First-principles data

When an ordered alloy with Be on 1 of 16 Ge sites in Ge (#227) (charge-neutral Ge$_{15}$Be cell with F$\bar{4}$3m symmetry, sheared on the (111) plane in the [11$\bar{2}$] direction, remaining stresses relaxed to zero) is calculated with DFT-PBEsol (remark: not checked against measurements; earlier instabilities weren't tested), the ideal shear strength (first maximum of the true stress) is 4.79 GPa, the engineering shear strain at peak shear stress is 33.4 % and the Δτ$_{ideal}$/τ$_{ideal}$(pure host) is 1.2 %.